hybrid DFT (HSE06) predicts that a two-dimensional crystal of ordered W0.5Mo0.5Te2 has an EA of 3.47 eV.

HSE06@PBE gives a two-dimensional crystal of HfOSe (+2% biaxial strain in its plane) (remark: doubtful) an EA of 1.82 eV.

DFT-PBEsol gives a sheet of Al4Te2SeS (remark: doubtful) an EA of 3.85 eV.

DFT-PBEsol predicts that a two-dimensional crystal of GeI4Zn has an EA of 4.03 eV.